When the reaction O-H* + Si(NMe2)4 → O-Si(NMe2)3* + HNMe2 (first ligand exchange) on hydroxylated α-Al2O3(0001), with 15.3 bridging OH per nm² (1.37 nm² cell) is calculated with r2SCAN+rVV10 (remark: charges from the smooth valence density), the Bader charge on the reacting O atom in the transition state is -1.58 e, the Bader charge on the reacting H atom in the transition state is 0.57 e, the Bader charge on the reacting Si atom in the transition state is 3.04 e and the Bader charge on the reacting N atom in the transition state is -1.40 e.